Formula  Symmetry  Theory  Result
Sc₃Hf₂Zr₃  Immm, No. 71  r2SCAN  mean Bader basin volume (Sc) 14.2 Å³; mean Bader basin volume (Hf) 27.8 Å³; mean Bader basin volume (Zr) 29.5 Å³
Cu₃CoF₈  P1, No. 1  r2SCAN+U  mean Bader basin volume (Cu) 9.5 Å³; mean Bader basin volume (Co) 9.2 Å³; mean Bader basin volume (F) 14.3 Å³
Hf₄MnRu₃  Pmmm, No. 47  r2SCAN  mean Bader basin volume (Hf) 13.2 Å³; mean Bader basin volume (Mn) 16.5 Å³; mean Bader basin volume (Ru) 21.0 Å³
Ca3Au2Sn3  Cmcm  r2SCAN  mean Bader basin volume (Ca) 15.0 Å³; mean Bader basin volume (Au) 31.2 Å³; mean Bader basin volume (Sn) 32.3 Å³